According to r2SCAN meta-GGA, Ta2Cr4Zn3C3 (C2/c, #15) has a states at the Fermi level per eV per atom of its element (Ta 5d) of 0.36, a states at the Fermi level per eV per atom of its element (Cr 3d) of 0.43, a states at the Fermi level per eV per atom of its element (Zn 3d) of 0.010 and a states at the Fermi level per eV per atom of its element (C 2p) of 0.044. At the r2SCAN+U level, AcFeSbO6 (P-31c, #163) shows a sizes of spin moments (with spin-orbit coupling, Fe) of 3.40 μB and a net spin moment (with spin-orbit coupling) of 4.00 μB per formula unit. According to r2SCAN meta-GGA, Sn(SeO3)2 (P2_1/c, #14) has an electron density of states mass of 1.7 m_e, an effective density of conduction states at 300 K of 5.5e+19 per cm³, a distance to the next conduction band of 0.55 eV, a hole mass of 3.3 m_e, a hole density of states mass of 4.3 m_e and an effective density of valence states at 300 K of 2.3e+20 per cm³. According to r2SCAN meta-GGA, ErCoSi2 (Cmcm, #63) has an elastic constant (C44) of 81.7 GPa, an elastic constant (C55) of 51.8 GPa and an elastic constant (C66) of 67.5 GPa. At the r2SCAN meta-GGA level, RhCuZn2 (P4/mmm, #123) shows a mean Bader charge (Rh) of -0.59 e, a mean Bader charge (Cu) of -0.04 e and a mean Bader charge (Zn) of 0.31 e. According to r2SCAN meta-GGA, Hf2ZrCo3 (Cmmm, #65) has a nearest neighbours (Hf–Co) of 2.73 Å and a nearest neighbours (Zr–Co) of 2.76 Å. At the r2SCAN meta-GGA level, Er4YAl15 (R-3m, #166) shows an absorption of a small sphere in water (400 to 700 nm) of 10 μm²/μm³ and an absorption of a small sphere in water (700 to 1350 nm) of 4.0 μm²/μm³. According to r2SCAN+U+rVV10, RbCdMnCl5 (C2/c, #15) has a field gradient Vzz (Mn) of 1.77 ×10²¹ V/m², a field gradient's asymmetry (Mn) of 0.90, a quadrupole coupling size (Mn) of 14.2 MHz and a highest NQR line (Mn) of 3.81 MHz. At the r2SCAN+rVV10 level, C7H3Cl2NO4 (P-1) shows an elastic constant (C44) of 12.0 GPa, an elastic constant (C55) of 14.2 GPa, an elastic constant (C66) of 6.5 GPa, an elastic constant (C14) of -0.6 GPa, an elastic constant (C15) of -3.7 GPa and an elastic constant (C16) of -1.4 GPa. At the r2SCAN+rVV10 level, BaAgSe2 (P4/nmm, #129) shows a field gradient Vzz (Ag) of -0.30 ×10²¹ V/m², a field gradient's asymmetry (Ag) of 0.00, a field gradient Vzz (Ba) of -2.62 ×10²¹ V/m², a field gradient's asymmetry (Ba) of 0.00, a quadrupole coupling size (Ba) of 14.9 MHz and a highest NQR line (Ba) of 7.46 MHz. According to r2SCAN meta-GGA, LaNi4Cu (Cmmm, #65) has an electrons per atom (filled shells, La 5d) of 2.5, a band centre from the Fermi level (filled shells, La 5d) of -2.87 eV, an electrons per atom (filled shells, La 4f) of 0.3, a band centre from the Fermi level (filled shells, La 4f) of -1.81 eV, an electrons per atom (filled shells, Ni 3d) of 8.9 and a band centre from the Fermi level (filled shells, Ni 3d) of -1.67 eV. According to r2SCAN meta-GGA, TiCo2Zn (P4/mmm) has an interband ε2 (3 eV) of 22 and an interband ε2 (5 eV) of 9.7.